Calculations on Y2Ir3Al5 [Ibam] with r²SCAN yield a net spin moment of 0.00 μB per atom. With HSE, we obtain for CaZn7O8 [P3m1] a net spin moment of 0.00 μB per atom. With r²SCAN, we obtain for Hg2SeS [P-4m2] a net spin moment of 0.00 μB per atom. With GGA-PBEsol, we obtain for Sc5Pd2Ga5 [Immm] a net spin moment of 0.00 μB per atom. Calculations on InPaO4 [I41/amd] with r²SCAN yield a net spin moment of 0.00 μB per atom. Calculations on KBaAsO4 [Pnma] with r2SCAN+rVV10 yield a net spin moment of 0.00 μB per atom. With r2SCAN+rVV10, we obtain for RbGdHgS3 [Cmcm] a net spin moment of 0.00 μB per atom. With r²SCAN, we obtain for Y24Al7MoO48 [P1] (remark: the magnetic order is undecided) a net spin moment of 0.04 μB per atom. Calculations on ScGa2 [Cmmm] with r2SCAN+rVV10 yield a net spin moment of 0.00 μB per atom. Calculations on Sr16Nb7VO24N8 [Amm2] with r²SCAN yield a net spin moment of 0.00 μB per atom. Calculations on Cu3Ge [Pm-3m] with r²SCAN yield a net spin moment of 0.00 μB per atom. Calculations on LiPd2Cu [P4/mmm] with r²SCAN yield a net spin moment of 0.00 μB per atom. Calculations on GaTi8Nb8Sb7O48 [P1] with r2SCANh yield a net spin moment of 0.00 μB per atom. Calculations on Na2Mo3Te3O16 [C2] with r²SCAN yield a net spin moment of 0.00 μB per atom. Calculations on Ti2MoZn [P4/mmm] with r²SCAN yield a net spin moment of 0.00 μB per atom. With HSE06+D3, we obtain for Bi2SnSe4 [R-3m] a net spin moment of 0.00 μB per atom.